First-principles data

According to PBEsol ΔSCF on r2SCAN+rVV10 geometries, an F atom (bonded to Ga of the surface) of reacted XeF2 (split into Xe (with no bond to the surface), F (on Ga) and F (on As)) on bare, unpassivated (110) In<sub>0.5</sub>Ga<sub>0.5</sub>As (surface coverage 0.69 nm⁻²) (remark: its lab check passed, but had no case like this; the alloy is an ordered stand-in; other products may be lower) has a F 1s binding energy (referenced to the vacuum level of the adsorbate-free surface, calibrated to one measured line) of 688.08 eV.
According to RPBE//rev-vdW-DF2, the reaction Ti(CH3NCH2)(N(CH3)2)2(Cp)* → Ti(N(CH3)2)2(Cp)* + CH3NCH2* on Si-terminated TiSi(210) (axes b < c < a) (remark: the barrier may be too low, as DFT didn't follow the whole path) has an activation energy from the adsorbed reactant of 0.09 eV.
According to DFT (r2SCAN), palladium incorporated on the zirconium sublattice in B1 ZrN (remark: not checked against measurements) has a lowest eigenvalue of the elastic dipole tensor (positive for lattice expansion) of 2.7 eV, a middle principal value of the elastic dipole tensor P<sub>ij</sub> (positive = expands the crystal) of 4.0 eV and a maximum eigenvalue of the elastic dipole tensor P<sub>ij</sub> (positive = expansive) of 6.0 eV.
At the optB88-vdW//rev-vdW-DF2 level, the dissociation of adsorbed BH<sub>3</sub> into adsorbed BH<sub>2</sub> and H on Cl-precovered Rh(211) (5.6 Cl atoms per nm²) (1.07 nm² of surface per periodic cell) (remark: not checked against measurements) shows a reaction energy E<sub>rxn</sub>, non-interacting separate adsorbates of -0.34 eV.
At the hybrid DFT (HSE06) level, an O vacancy near the interface of SiO2 on the polar faces of Al0.25Ga0.75N (1.4 Å into the amorphous SiO2 from interface 2, the N face, (000-1), of Al0.25Ga0.75N against SiO2, at a site bonded to 2 Si, Fermi level at the VBM of Al0.25Ga0.75N, against O2 molecules) (remark: one site in one model; not checked against measurements) shows a formation energy of the defect with charge q = +1 of 3.40 eV and a formation energy of the defect with charge q = 0 of 4.82 eV.
At the DFT (r2SCAN) level, an In atom (bonded to 6 O; 3.58 Å from the defect) at an O vacancy with one H 2.1 Å away (charge -1; as H on metal; the missing O was bonded to 1 Ga and 2 Zn; the metals nearest to the vacant site are Zn at 1.4 Å, Ga at 1.6 Å, Zn at 2.8 Å, Zn at 3.4 Å and Zn at 3.6 Å) in amorphous InGaZnO4 (remark: not checked against measurements; a learned potential made the glass; metals trap two of the electrons, and in HSE06 such forms are almost never as stable as charge +1; without the cell's charged background, about 0.2 eV higher per unit of positive charge; with the core hole its sign may differ) shows an initial-state In 1s binding energy relative to the average for indium in the defect-free film of -0.22 eV and an In 1s binding energy shift in the initial-state approximation, relative to the same atom without the defect of -0.04 eV.
According to HSE06-D3(BJ)//r2SCAN+rVV10, the reaction C2H4(g) → C2H4* (addition to dangling bonds; one C atom bonds to the bare site) at a bare C atom on otherwise H-terminated diamond (110) surface (H on an adjacent C, 1.07 nm² surface cell) (remark: r2SCAN+rVV10 missed its lab check on barriers) has an energy barrier measured from the adsorbed state of 0.60 eV, a ΔE<sub>TS</sub> with reactants at infinite separation as reference of 0.37 eV, a reverse activation energy of 0.51 eV and an overall reaction barrier, maximum energy rise from any state to a subsequent state of 0.60 eV.
At the DFT (r2SCAN) level, a Zn atom (neighbours O at 1.95, 1.95, 2.01 and 2.04 Å; nearest metal Zn at 2.78 Å; 2.17 Å from the defect) at interstitial H (charge +1; as a hydroxyl; nearest metals Zn at 2.2 Å, Zn at 2.3 Å, Zn at 2.5 Å, Zn at 2.7 Å and Zn at 2.7 Å) in amorphous In-Zn mixed oxide with a molar In-to-Zn ratio of 1:3 (remark: not checked against measurements; a learned potential made the glass; without the cell's charged background, about 0.2 eV higher per unit of positive charge; with the core hole its sign may differ) shows an initial-state Zn 1s binding energy relative to the average for zinc in the defect-free film of -0.02 eV and a Zn 1s binding energy shift in the initial-state approximation, relative to the same atom without the defect of 0.36 eV.